Task: estimate the HSE06 result for a sheet of Mn2SSe2 (two layers, parallel, Se over Se).
Answer: work function Φ 5.88 eV